Computed values

According to PET-MAD-S 1.6 (machine-learned potential), a (10-10) slab of 2H delafossite AgAlO2 (slab thickness = 7.5 Å) has a surface energy σ of 1.00 J m⁻². According to PBEsol+D3, the (11-20) surface of CaCuSb (P63/mmc) (8.8 Å film) (remark: doubtful: it includes the strain energy of another functional's geometry) has a surface energy σ of 1.21 J m⁻². According to DFT-PBEsol, the (11-20) surface of LaAuAsH (P3m1) (10.8 Å film) has a surface energy σ of 0.89 J m⁻². According to DFT (LDA), a (010) slab of titanium silicide (TiSi) (Cmmm, no. 65) (slab thickness = 6.2 Å) (remark: doubtful: it includes the strain energy of another functional's geometry) has a surface energy σ of 1.47 J m⁻². According to DFT-PBEsol, a (110) slab of YZr4Ru5 intermetallic (P4/mmm, no. 123) (slab thickness = 6.9 Å) has a surface energy σ of 2.29 J m⁻². According to TM, a (010) slab of ordered CuTe0.5Se1.5 (Cc, no. 9) (slab thickness = 11.4 Å) (remark: doubtful: it includes the strain energy of another functional's geometry) has a surface energy σ of 0.31 J m⁻². At the DFT-r2SCAN level, a (100) slab of TiAg4 intermetallic (I4/m, no. 87) (slab thickness = 16.1 Å) shows a surface energy σ of 1.63 J m⁻². At the DFT-HSE06 level, the (110) surface of Y2ZrAs3 (I4/mmm) (8.4 Å film) (remark: doubtful: it includes the strain energy of another functional's geometry) shows a surface energy σ of 0.65 J m⁻². At the optPBE-vdW level, the (11-20) surface of Zr2AlN (R-3m) (4.8 Å film) (remark: doubtful: it includes the strain energy of another functional's geometry) shows a surface energy σ of 1.87 J m⁻². At the HISS+SOC level, a (110) slab of cesium potassium rhodium chloride (Cs2KRhCl6) (Fm-3m, no. 225) (slab thickness = 11.2 Å) (remark: doubtful: it includes the strain energy of another functional's geometry) shows a surface energy σ of 0.21 J m⁻². At the rSCAN level, a (010) slab of beryllium zinc telluride (BeZnTe2) (Pna21, no. 33) (slab thickness = 12.4 Å) (remark: doubtful: it includes the strain energy of another functional's geometry) shows a surface energy σ of 0.32 J m⁻². According to DFT-PBEsol, a (010) slab of IrNi5 intermetallic (Amm2, no. 38) (slab thickness = 6.4 Å) has a surface energy σ of 2.70 J m⁻².